At the HSE06 hybrid DFT level, ZnSrGeS4 (No. 82) shows a volume of 24 Å³ per atom.